cubic Ca2MoH6 (calcium molybdenum hydride) in Fm-3m, no. 225 by r2SCAN => energy of formation -0.38 eV/atom